Simulation summary

- Mo4SSe4Te3 [Pm]: rVV10 electron effective mass m* 0.65 m_0
- Li2TaNbO6 [R-3, No. 148], uniaxial [0001] strain of -3.6%, laterally clamped: LDA electron effective mass m* 0.61 m_0
- zirconium germanate [Cmmm, No. 65]: PW91 electron effective mass m* 0.38 m_0
- WMo3S2Se6 [Cm], -4.5% biaxial strain in the (100) plane, other dimensions held: r2SCAN+D3(BJ) (remark: doubtful) electron effective mass m* 0.43 m_0
- GeSi3C3Sn [C2, No. 5], +4.5% biaxial strain parallel to (001): GGA-PBEsol (remark: doubtful: the gap is so narrow that the bands may be inverted) electron effective mass m* 0.27 m_0
- AgAlO2 [R3m]: r²SCAN electron effective mass m* 0.35 m_0
- magnesium sulfide [P6_3mc, No. 186]: r2SCAN+D4 electron effective mass m* 0.28 m_0
- h-boron nitride [P6_3/mmc, No. 194], -1% biaxial strain parallel to (0001): LDA electron effective mass m* 0.50 m_0
- Pb3ZrTi2O9 [P4mm]: GGA-PBE electron effective mass m* 0.96 m_0
- PbTi2SiO8 [P3m1, No. 156], at 2 gigapascals: LDA electron effective mass m* 0.75 m_0
- SnGe2SiO8 [Cmmm, No. 65]: GGA-PBEsol electron effective mass m* 0.25 m_0
- KLiNb2O6 [C2, No. 5]: GGA-PBEsol (remark: doubtful) electron effective mass m* 2.74 m_0
- SnSi5C6 [P3m1, No. 156], -1.6% biaxial strain parallel to (0001): GGA-PBE electron effective mass m* 0.51 m_0
- GeSiO4 [F-43m]: GGA-PBE electron effective mass m* 0.46 m_0
- RbKCa2F6 [Fm-3m, No. 225], +1% [001] uniaxial strain: r²SCAN electron effective mass m* 0.54 m_0
- HfGeTi2O8 [Pmm2, No. 25], -2% biaxial strain parallel to (001): rVV10 electron effective mass m* 0.57 m_0
- Mg4HfSnO8 [P2/m, No. 10]: GGA-PBEsol electron effective mass m* 0.39 m_0
- 3R-tungsten disulfide, -3.6% biaxial strain parallel to (0001): vdW-DF-C09 electron effective mass m* 0.42 m_0
- Pb2ZrHfO6 [I4mm, No. 107]: WC electron effective mass m* 0.32 m_0
- Hf2ZrTiO8 [Cm], -1% biaxial strain in the (010) plane: GGA-PBEsol electron effective mass m* 0.95 m_0
- SrPbHfTiO6 [Pm, No. 6], at 6 gigapascals: GGA-PBEsol (remark: doubtful) electron effective mass m* 1.15 m_0
- magnesium metagermanate [C2/m, No. 12], -1.5% biaxial strain parallel to (001): GGA-PBEsol electron effective mass m* 0.32 m_0
- InGa2P3 [I-4m2, No. 119], -3.6% [100] uniaxial strain: r²SCAN electron effective mass m* 0.20 m_0
- Sr2ZrHfO6 [P4/mmm, No. 123], at 16 gigapascals: r²SCAN electron effective mass m* 0.47 m_0